First-principles data

compound  case  functional  remark  ΔE_rxn (species adsorbed separately) [eV]
MoO2I2* + Al* -> MoO2I* + AlI* on Mo (111)  -  optB88-vdW//rev-vdW-DF2  this method puts whole depositions too far uphill; a bond is so stretched that an adsorbate may be little more than its pieces; a pose with a barely broken bond is lower  0.52
reaction NiCpN* → NiN* + (Cp)* on Al-terminated NiAl(100)  -  rev-vdW-DF2  this method puts whole depositions too far uphill  -0.25
dissociation of SiH3CH3* into CH3* and SiH3* on the Si-terminated Mo3Si(110) slab precovered by PF3 at 3.7 per nm²  A = 1.35 nm²  r²SCAN+rVV10//rev-vdW-DF2  not checked against measurements; the layer rearranges into a higher form than its reference, and a lower one may exist  0.38
the reaction NH3* → NH2* + H* on Rh(211) precovered with 1.7 acac per nm²  1.78 nm² cell, acac: acetylacetonate  rev-vdW-DF2  not checked against measurements  -0.13